Computed values

| compound | symmetry | system | method | remark | result |
|---|---|---|---|---|---|
| monoclinic ordered Ge0.5Sn0.5S0.5Te0.5 | Cm, monoclinic | - | GGA-PBEsol | - | cell parameter a 7.133 Å; unit cell dimension b 4.115 Å; c-axis length 13.84 Å; crystallographic density D_x 5.826 g cm⁻³; mean nearest-neighbour distance 2.794 Å; mean interatomic distance between sulfur and its 6 nearest neighbouring atoms 2.865 Å |
| hexagonal Al2PdPtZr2 | P-6m2, hexagonal | - | HSE | - | D(E) averaged from about 0.4 eV below to about 0.4 eV above E_F 0.511 states/eV per atom |
| alpha-cristobalite beryllium fluoride(001) | - | 9.9 Å film | GGA-PBEsol | - | surface energy per unit area 0.75 J/m² |
| monoclinic ordered Hf0.4Zr0.6C | C2/m, monoclinic | - | SevenNet-0 (machine-learned potential) | - | volume 12.9 Å^3/atom |
| TlSnCl3 | R3c | neutral Sn-on-Tl antisite, 30-atom cell | DFT-LDA | - | total magnetic moment per cell 1 Bohr magnetons; max. atomic spin moment m_s 0.267 Bohr magnetons |
| orthorhombic AgNiRu2 | Cmmm, orthorhombic | - | rev-vdW-DF2 | - | D(E) averaged from about 0.4 eV below to about 0.4 eV above E_F 1.445 states/eV per atom |
| tetragonal Al2Pt5Y(100) | I4/mmm, tetragonal | 8.1 Å film | r²SCAN | - | surface energy per unit area 1.82 J/m² |
| Cs2HfCl4Br2 | C2/m | - | HSE | - | smallest interatomic separation 2.452 Å |
| tetragonal Li2NaTeF | P4/mmm, tetragonal | - | DFT-LDA | - | G_H 28.64 GPa; Young's modulus (Voigt–Reuss–Hill average) 70.53 GPa; mixing energy relative to Na3TeF and Li3TeF in the Pm-3m structure 43.80 meV per atom; ν_VRH 0.231; aggregate compressional wave velocity V_P 4.615 km s⁻¹; transverse acoustic velocity v_T in polycrystalline form 2.729 km s⁻¹ |
| trigonal WNbSi3C5 | P3m1, trigonal | neutral v_Si (site 3 of 3), 40-atom cell | r²SCAN+SOC | - | D(E) averaged from about 0.4 eV below to about 0.4 eV above E_F 0.309 states/eV per atom |
| tetragonal ordered Ta0.8Nb0.2Mo(110) | P4/mmm, tetragonal | 9.0 Å film | HSEsol | doubtful | D(E) averaged from about 0.2 eV below to about 0.2 eV above E_F 0.558 states/eV per atom |
| CsInVCl6 | P312 | neutral Cl vacancy, 27-atom cell, from the pure elements | GGA-PBEsol | not the ground state | defect formation enthalpy ΔH_f 2.54 eV |